First-principles data

HSE06 run on 4H-CSi (space group P63mc), P(C)–Mg(Si) center, 4H polytype, charge 0, spin 1/2, on the quasi-cubic site of C and the quasi-cubic site of Si, about Cs symmetry finished: integrated spin density summed over all C sites = 0.87 electrons, integrated spin density summed over all Mg sites = 0.05 electrons, integrated spin density summed over all P sites = 0.04 electrons, integrated spin density summed over all Si sites = 0.04 electrons